Calculated properties

crystal	system	theory	remark	result
a single F adatom on bare InP(110)	-	r²SCAN+rVV10	-	distance to the nearest In atom (at its lowest site) 1.98 Å; height above the clean surface's outermost atom (at its lowest site) 1.18 Å; Bader charge (at its lowest site) -0.75 e; magnitude of its Hirshfeld spin moment (at its lowest site) 0.00 μB
HfO2 (polar orthorhombic, No. 29) doped with V on 12.5% of cation sites and N on 6.25% of anion sites	at zero stress, single quasirandom Hf28V4O60N4 supercell without domain walls, tensor axes: 1 long axis, 3 along P (P = 0 in fluorite)	DFT (LDA)	not checked against measurements	elastic constant C11 227 GPa; elastic constant C22 352 GPa; elastic constant C33 366 GPa; elastic constant C23 115 GPa; elastic constant C13 68 GPa; elastic constant C12 76 GPa
C5H5 overlayer on Si-terminated Mo5Si3(110)	simulation cell of 1.68 nm² in the surface plane	optB88-vdW//rev-vdW-DF2	not checked against measurements	mean formation energy per adsorbate (4.2 per nm², against CH4(g) and H2(g)) 5.41 eV; mean formation energy per adsorbate (4.8 per nm², against CH4(g) and H2(g)) 5.67 eV; mean formation energy per adsorbate (6.0 per nm², against CH4(g) and H2(g)) 6.02 eV
Hf0.5Zr0.5O2:(La,P) in the polar Pca2₁ phase, on 6.25% and 6.25% of cation sites respectively	zero stress, one Hf14Zr14La2P2O64 SQS supercell, best unconstrained minimum-energy path found for switching 32 f.u.	r²SCAN+rVV10	not checked against measurements; the polar phase is strongly distorted; a more distorted form of the stress-free polar phase is lower; the path passes a structure below both polar states; its saddle is one of uniform reversal	switching barrier 3.4 meV per formula unit
β-silicon nitride	B_Si–C_Si complex, total spin moment of 1 μB in the 0 charge state and 0 μB in the -1 charge state, with a metastable structure in the 0 charge state	DD-r²SCAN	the pair isn't bound at some charges; such values missed their lab check	emission width at 0 K (electron capture at charge 0) 0.70 eV
Ru growth on the Ru(10-11) surface by thermal ALD with Ru(EtCp)2 as precursor and O2 followed by H2 as co-reactants	doses: 10 Pa for 2 s then 100 Pa for 10 s then 100 Pa for 10 s, with 5 s purges	a mean-field microkinetic model on rev-vdW-DF2 (worse than guessing on published processes)	this model missed its lab check; the model has no sink for the precursor's carbon, so any that stays limits growth; saturation is unsure, as dense layers rebuild the surface; self-limited growth	net Ru growth per cycle (200 °C) 0.71 atoms/nm²; net Ru growth per cycle (300 °C) 1.2 atoms/nm²; net Ru growth per cycle (400 °C) 1.2 atoms/nm²
amorphous oxide with a metal composition of In:Ga:Zn = 1:1:2	Zn atom (bonded to 4 O; to 5 O without the defect; 3.35 Å from the defect) at an O vacancy with one H 2.1 Å away (charge -1; as H on metal; the missing O was bonded to 2 Ga and 1 Zn; the metals nearest to the vacant site are Ga at 1.4 Å, Ga at 1.4 Å, Zn at 2.1 Å, In at 3.1 Å and Zn at 3.1 Å)	LAK on r²SCAN geometries	such values missed their lab check; a learned potential made the glass; metals trap two of the electrons, and in HSE06 such forms are almost never as stable as charge +1	quadrupole coupling C_Q of ⁶⁷Zn -18.9 MHz
amorphous indium zinc oxide with an atomic In:Zn ratio of 5:1	Zn atom (bonded to 4 O at 1.92 to 2.02 Å), pristine, quenched model 7	r²SCAN with semicore states	such values missed their lab check; a learned potential made the glass	quadrupole coupling C_Q of ⁶⁷Zn -14.9 MHz